{"compound": "ordered Sc0.75Al0.25N", "space_group": "P-43m, No. 215", "method": "MACE-MPA-0 (machine-learned potential)", "formation energy referenced to the F-43m phases of AlN and ScN [meV/atom]": 87.53}